cubic ordered Cd0.75Zn0.25S (space group P-43m) by Stillinger-Weber (force field) -> longitudinal speed of sound in a polycrystal 4.978 km/s, transverse speed of sound in a polycrystal 2.870 km/s, elastic Debye temperature 331.0 K
orthorhombic intermetallic IrNi5Cu2Al8 (space group Cmmm), (001) in-plane biaxial strain of -1% by SevenNet-l3i5 (machine-learned potential) -> volume 12 Å³/atom
trigonal tin silicide SnSi11 (space group P3m1), (0001) in-plane biaxial strain of -2.25% by GFN1-xTB (tight binding) -> density of states within about 0.4 eV of the Fermi level 0.135 states/eV per atom, energy relative to the unstrained cell 12.53 meV/atom, mean in-plane stress, positive in tension -3.806 GPa
rhombohedral CdMnSSe (space group R3m) by PET-OMat-S (machine-learned potential) -> volume 21 Å³/atom
tetragonal barium titanium oxide, +2.4% biaxial strain in (110), no Poisson relaxation by PBE -> mean distance to the nearest neighbour 2.093 Å, shortest distance from Ba to its first shell of neighbours 2.820 Å, longest distance from Ba to its first shell of neighbours 3.084 Å
orthorhombic intermetallic FeCoPtNi (space group Pmm2), under uniaxial strain of +1.6% in the [010] direction, other dimensions fixed by PBEsol (remark: doubtful) -> energy relative to the unstrained cell 2.381 meV/atom
trigonal ordered Ta0.25Nb0.75N (space group P3m1) by r2SCAN -> computed band gap 0.0 eV
trigonal Cd2Sb2Te5 (space group P-3m1) by PET-OMat-S+D3(BJ) (machine-learned potential) (remark: without LO-TO splitting) -> highest zone-center phonon frequency 163 cm-1
cubic lithium chromium fluoride Li4CrF7 (space group F-43m) by PBE+U -> net magnetic moment 0.2 μB/atom
monoclinic ordered Ge0.125Si0.875 (space group Pm), sheared by +4.5% between the [010] and [100] axes by LDA (remark: without LO-TO splitting) -> highest zone-center phonon frequency 509 cm-1
trigonal WSi3C4 (space group P3m1) by GFN1-xTB (tight binding) -> lowest optical phonon at the zone centre (negative if imaginary) 73.82 cm⁻¹
cubic calcium magnesium germanide CaMgGe (space group F-43m), (111) in-plane biaxial strain of -1% by HSE06@PBE -> computed band gap 1.1 eV